First-principles data

When hexagonal RbTaTe3 in P63/mmc is calculated with r2SCAN+rVV10, the Drude plasma energy ħΩ_p is 1.34 eV, the root-mean-square Fermi velocity is 2.50 ×10⁵ m/s, the ρλ is 76.0 ×10⁻¹⁶ Ω m², the lowest free-carrier plasma energy is 1.28 eV, the highest plasma frequency ωp in any direction is 1.37 eV and the resistivity × MFP along the best axis is 74.5 ×10⁻¹⁶ Ω m². We ran r2SCAN+rVV10 on monoclinic Br6GdNa3 in P21/c and found that its site-resolved magnetic moment (Gd) is 6.97 Bohr magnetons. We ran r2SCAN on orthorhombic MnS2Sr in Cmcm and found that its magnitude of the Mn quadrupole coupling constant is 17.7 MHz and its frequency of the uppermost Mn NQR line is 5.26 MHz. We ran r2SCAN+U on Na3MnCr3O8 in R-3m and found that its net spin moment is 0.00 μB per atom. When tetragonal Au2Br4Zn in I-42m is calculated with r2SCAN+rVV10, the DOS effective mass md* of the conduction band is 0.22 m0, the effective conduction band density of states (300 K) is 2.6e+18 cm^-3, the E_CB2 − E_CB1 is 3.12 eV, the hole effective mass is 1.6 m0, the hole DOS effective mass is 2.4 m0 and the hole effective density of states (Nv) at 300 K is 9.1e+19 cm^-3. We ran r2SCAN on hexagonal GaIr2Mg3Y3 in P-62m and found that its electronic density of states N(EF) with SO coupling is 0.50 per eV per atom. When triclinic C16H14N4O2 in P-1 is calculated with r2SCAN+rVV10 shifted to the HSE06 gap, the real part of the refractive index at 589 nm with the electric field 33° off the a axis is 1.79, the refractive index at 589 nm at 40° to the c axis is 2.12 and the refractive index for 589 nm light polarised at an angle of 40° to the b-axis is 2.38. When Ca2Cu3Si5 in Ibam is calculated with r2SCAN, the principal component of the electric field gradient at the calcium site is 1.42 ×10²¹ V/m², the electric field gradient asymmetry η at the calcium nucleus is 0.38, the magnitude of the Ca quadrupole coupling constant is 1.40 MHz and the frequency of the uppermost Ca NQR line is 0.296 MHz. We ran r2SCAN on tetragonal Cu2MnSc3 in P4/mmm and found that its ρλ along the worst axis is 59.0 ×10⁻¹⁶ Ω m². We ran r2SCAN on triclinic AuBiGd2O6 in P-1 and found that its DOS effective mass md* of the conduction band is 0.89 m0, its effective conduction band density of states (300 K) is 2.1e+19 cm^-3, its gap to the next-higher conduction band in the same spin channel is 0.56 eV, its hole effective mass is 1.6 m0, its hole DOS effective mass is 2.6 m0 and its hole effective density of states (Nv) at 300 K is 1e+20 cm^-3. When orthorhombic AlTaZn in Amm2 is calculated with r2SCAN, the shortest Zn–Zn distance is 2.40 angstrom, the dNN(Zn–Al) is 2.43 angstrom and the dNN(Ta–Al) is 2.90 angstrom. When monoclinic Cs3CuF9Hg2 in C2/m is calculated with HSE06, the calculated electronic band gap is 2.66 eV.